DFT results

1. ordered Ba1.5Sr0.5GeO3 (#164): HSE calculated VBM–CBM gap 3.12 eV